First-principles data

## lithium uranium nitride (LiUN₂) in No. 141, yttrium replacing uranium (YU), 12.5% Y substitution
HISS results
net spin magnetization integrated over the cell: 5 μB
largest on-site spin moment: 0.894 μB

## Ni-Pd-Ag-Bi compound Ni₅PdAgBi in No. 38
r2SCAN+rVV10 results
DOS near E_F (about ±0.4 eV): 0.886 states/eV per atom
electron spin polarization in an energy window around E_F: -51.02 %
largest on-site spin moment: 0.468 μB
Pd₆AgBi–Ni₆AgBi mixing energy (P4/mmm endmembers as reference): 24.68 meV/atom